Calculated properties

At the r²SCAN+D3(BJ) level, the (010) surface plane of rubidium hydrosulfide (RbHS) [P21/m] (10.1 Å film) shows an ionization potential of 4.86 eV.